Q: What does DFT-r2SCAN give for CuYCa2 in P4mm (remark: metallic, and in good metals electrons carry most of the heat)?
A: The B/G is 1.66, the longitudinal sound velocity is 4.23 km/s, the transverse sound velocity is 2.44 km/s, the mean sound velocity v_m is 2.71 km/s, the Debye temperature is 258 K and the minimum lattice contribution to the thermal conductivity is 0.52 W m-1 K-1.

Task: estimate the DFT-r2SCAN result for FeMnYSi2 in I-4m2.
Answer: elastic constant C11 187 GPa, elastic constant C12 69.7 GPa, elastic constant C13 59.7 GPa, elastic constant C33 211 GPa, elastic constant C44 95.7 GPa and elastic constant C66 95.2 GPa

Task: estimate the DFT-r2SCAN result for Fe6ScGe4 in R-3m.
Answer: ΔH_f -0.23 eV atom⁻¹

Task: estimate the r2SCAN+U result for rhombohedral MnNiLa2O6.
Answer: V_zz(O) 7.19 ×10²¹ V/m², EFG asymmetry parameter η at the O site 0.13, size of the O NMR quadrupolar coupling C_Q 4.45 MHz and maximum oxygen nuclear quadrupole resonance (NQR) frequency 1.33 MHz